Q: What does DFT-r2SCAN give for orthorhombic MoCrNi₆ intermetallic (Fmmm)?
A: The average QTAIM atomic volume of Mo is 13.2 Å^3, the average QTAIM atomic volume of Cr is 9.8 Å^3 and the average QTAIM atomic volume of Ni is 11.2 Å^3.

Task: estimate the DFT-r2SCAN result for tetragonal lanthanum palladium copper antimonide La₂Pd₃CuSb₄ (P4̄m2).
Answer: CIELAB lightness L* 76, CIELAB a* -1, CIE b* 0.00 and metric chroma C*ab 1

Q: What does DFT-r2SCAN give for orthorhombic Y₃Sc intermetallic (Imm2)?
A: The Y 4d PDOS per atom integrated over occupied states is 2.1, the occupied Y 4d band centre relative to EF is -1.00 eV, the Sc 3d PDOS per atom integrated over occupied states is 1.7 and the occupied Sc 3d band centre relative to EF is -0.81 eV.

Q: What does DFT-r2SCAN give for orthorhombic Y₆In₅Al intermetallic (Cmmm)?
A: The stiffness matrix element C44 is 51.7 GPa, the stiffness matrix element C55 is 51.5 GPa and the stiffness matrix element C66 is 7.7 GPa.